Calculated properties

1. C15 HfCo2 (Fd-3m): r2SCAN+DMFT at 600 K with a fixed double counting (remark: with mostly assumed scattering) electronic thermal conductivity κe in the paramagnetic state at 600 K from DMFT 26.9 W/mK
2. cubic NbMn (Pm-3m): r2SCAN+DMFT at 600 K with a fixed double counting (remark: with mostly assumed scattering) electronic thermal conductivity κe in the paramagnetic state at 600 K from DMFT 53.9 W/mK
3. cubic Ti2TcCo (Fm-3m): r2SCAN+DMFT at 600 K with a fixed double counting (remark: with mostly assumed scattering) electronic thermal conductivity κe in the paramagnetic state at 600 K from DMFT 33.1 W/mK
4. tetragonal Ru8Rh (I4/mmm): r2SCAN+DMFT at 600 K with a fixed double counting (remark: with mostly assumed scattering) electronic thermal conductivity κe in the paramagnetic state at 600 K from DMFT 161.5 W/mK
5. Nd4Mg3Co2 (P2/m): r2SCAN+DMFT at 600 K with a fixed double counting (remark: with mostly assumed scattering) electronic thermal conductivity κe in the paramagnetic state at 600 K from DMFT 16.5 W/mK
6. orthorhombic NbV2S (Cmcm): r2SCAN+DMFT at 600 K with a fixed double counting (remark: with mostly assumed scattering) electronic thermal conductivity κe in the paramagnetic state at 600 K from DMFT 30.8 W/mK
7. tetragonal Co2ZnGa (I4/mmm): r2SCAN+DMFT at 600 K with a fixed double counting (remark: with mostly assumed scattering) electronic thermal conductivity κe in the paramagnetic state at 600 K from DMFT 41.0 W/mK
8. cubic DyZr3Ir2 (Fd-3m), double counting: fixed, bands: r2scan, kelvin: 600: r2SCAN+DMFT at 600 K with a fixed double counting (remark: with mostly assumed scattering) electronic thermal conductivity κe in the paramagnetic state at 600 K from DMFT 15.5 W/mK
9. TaFe2 (P63/mmc): r2SCAN+DMFT at 600 K with a fixed double counting (remark: with mostly assumed scattering) electronic thermal conductivity κe in the paramagnetic state at 600 K from DMFT 17.8 W/mK
10. tetragonal LaCoSb2 (P4/nmm): r2SCAN+DMFT at 600 K with a fixed double counting (remark: with mostly assumed scattering) electronic thermal conductivity κe in the paramagnetic state at 600 K from DMFT 25.3 W/mK
11. VCo4Be3 (R-3m), double counting: fixed, bands: r2scan, kelvin: 600: r2SCAN+DMFT at 600 K with a fixed double counting (remark: with mostly assumed scattering) electronic thermal conductivity κe in the paramagnetic state at 600 K from DMFT 24.0 W/mK
12. hexagonal ZrCoGa (P-62m): r2SCAN+DMFT at 600 K with a fixed double counting (remark: with mostly assumed scattering) electronic thermal conductivity κe in the paramagnetic state at 600 K from DMFT 17.8 W/mK